| Compound | Space group | System | Method | Remark | Result |
|---|---|---|---|---|---|
| (110)-oriented Ir₄Rh surface | I4/m, No. 87 | 12.8 Å thin film | r2SCAN | - | average distance from each atom to its closest neighbor 2.639 Å; slab thickness between the outermost nuclei 11.64 Å; smallest interatomic separation 2.572 Å |
| MoCu4Ni3 | Pmm2 | - | PBEsol | - | density of states within about 0.4 eV of the Fermi energy 0.930 states/eV per atom; modulus of rigidity (Hill average) 66.51 GPa; Young's modulus (Voigt–Reuss–Hill average) 179.5 GPa; ω_max(Γ) of the simulation cell 312.4 1/cm; Hill-averaged Poisson ratio 0.349; longitudinal wave speed cL in a polycrystal 5.513 km s⁻¹ |
| (100)-oriented LuFe₄Ge₂ surface | P4₂/mnm, No. 136 | 7.0 Å thin film | HSE06 | doubtful | work function 4.67 eV |
| Sc4Zn | I4/mmm | - | HSE06 | - | theoretical electronic band gap 0.00 eV |